DFT results

Tl-substituted ZnO (P63mc, Zn-site dopant fraction 6.25%, dopant concentration 2.6×10²¹ cm⁻³), periodic array of neutral dopants, at the undoped r2SCAN lattice, no spin-orbit coupling by r2SCAN meta-GGA (remark: not checked against measurements) => mean energy of the Tl s level in the conduction band (above the valence band edge) 1.85 eV, bottom of the Tl s level in the conduction band (above the valence band edge) 1.36 eV, top of the Tl s level in the conduction band (above the valence band edge) 2.12 eV, filling of the Tl s level in the conduction band 37 %, share on Tl of the Tl s level in the conduction band 32 %